Simulation summary

Calculations on the (110) surface of MgSnBi2 (I-42d) (14.2 Å film) with PBEsol+D3(BJ) (remark: doubtful: it includes the strain energy of another functional's geometry) yield a γ_surf of 0.60 J/m2. Calculations on the (010) face of S2 Se1 Sn6 Te3 (C2/m, #12) (12.9 Å thick) with LDA (remark: doubtful: it includes the strain energy of another functional's geometry) yield a γ_surf of 0.45 J/m2. Calculations on the (001) face of anticotunnite Li₂O (11.7 Å thick) with WC (remark: doubtful: it includes the strain energy of another functional's geometry) yield a γ_surf of 0.67 J/m2. With r²SCAN, we obtain for the (110) face of C1 Hf1 N1 Ti1 (P4/mmm, #123) (8.8 Å thick) a γ_surf of 1.61 J/m2. With GGA-PBEsol, we obtain for the (100) face of Cu1 Fe1 Zr3 (C2/m, #12) (15.7 Å thick) a γ_surf of 1.87 J/m2. With r²SCAN, we obtain for the (100) face of Cd3 Mg2 S5 (I4̄m2, #119) (8.2 Å thick) a γ_surf of 0.54 J/m2. With LDA, we obtain for the (112̄0) face of Cu1 Ni1 Sn6 (R3̄, #148) (9.3 Å thick) (remark: doubtful: it includes the strain energy of another functional's geometry) a γ_surf of 0.87 J/m2. With HSE, we obtain for the (001) face of Ca1 Cs2 F4 (I4/mmm, #139) (7.4 Å thick) a γ_surf of 0.13 J/m2.